First-principles data

A (11-20) slab of AlNbCN (space group #156) (6.4 Å thick) was studied in DFT-LDA, where its VBM depth below vacuum equals 3.99 eV.

A film, in (100) orientation, of SrInAlTe4 (thickness: approx. 12 Å, indexing: ordered cell, substitution: S for outermost Te) was studied in DFT (r2SCAN), where its VBM depth below vacuum equals 5.77 eV.